formula	symmetry	system	theory	remark	result
monoclinic Ni₂Pd₂SiGe₃	Pm	biaxially strained by -2% in the (001) plane	DFT-PBE	-	density of states within about 0.2 eV of the Fermi level 0.300 states/eV per atom
orthorhombic CdSrNa₂Sb₂	Pmc2₁	-	PET-MAD-S 1.6 (machine-learned potential)	without LO-TO splitting	highest zone-center phonon frequency 196 cm-1
monoclinic NbTaK₂O₆	C2	-	DFT-PBEsol	-	volume 15.7 Å³/atom
MnZnTe3O8	C2	-	DFT (r2SCAN)	-	net magnetic moment 0.00 μB/atom
hexagonal Ni₃Na₂RbF₉	P6₃/mmc	-	DFT (r2SCAN)	-	net magnetic moment 0.00 μB/atom
rhombohedral Al₄IrPt₃	R3	-	r2SCAN+rVV10	-	density of states within about 0.2 eV of the Fermi level 0.430 states/eV per atom
orthorhombic Zr₂PbSrO₆	Pmm2	-	DFT-PBE	doubtful	mean electron effective mass 1.24 m_e
tetragonal ordered In₀.₅Al₀.₅P	P4̄m2	uniaxial [001] strain of -1%	DFT-PBEsol	-	static dielectric constant 12.1
Rb2TaNbO6	P4/mmm	-	DFT-PBE	doubtful	mean electron effective mass 0.40 m_e
rhombohedral ordered Cd₀.₅Zn₀.₅Se	R3m	-	DFT-PBEsol	-	energy relative to the P3m1 structure -3.01 meV/atom
B2 ZrCu	-	uniaxial [110] strain of +0.5%	PBE+rVV10L	-	density of states within about 0.2 eV of the Fermi level 1.359 states/eV per atom; mean Fermi velocity 2.975 10⁵ m/s
cubic Au₃Cu	Pm3̄m	-	PET-OMat-S (machine-learned potential)	-	longitudinal speed of sound in a polycrystal 3.207 km/s; transverse speed of sound in a polycrystal 1.194 km/s; elastic Debye temperature 158.6 K